We ran HISS on interstitial hydrogen near the SiO₂/Si(110) heterointerface (site in a-SiO₂ at 1.3 Å from interface no. 1, coordinated by 2 Si in the +1 state and by 1 Si in the -1 state) (remark: one site in one model; its rebonding leaves an atom further out short of a bond; its depth differs with its charge; the same calculation in HSE06 missed its lab check) and found that its energy of the +1/-1 charge transition level above the valence-band maximum of silicon is 1.09 eV.
We ran HISS on interstitial potassium near the Si₄O₅N₂/Si(001) heterointerface (0.3 Å into the Si from interface 2, bonded to 1 H + 2 N + 6 O at charge +1, bonded to 1 H + 2 N + 2 O + 2 Si at charge -1) (remark: one site in one model; one charge is only metastable; includes a wider rearrangement of the stack; its depth differs with its charge; the same calculation in HSE06 missed its lab check) and found that its energy of the +1/0 charge transition level above the valence-band maximum of silicon is 3.61 eV and its energy of the +1/-1 charge transition level above the valence-band maximum of silicon is 2.53 eV.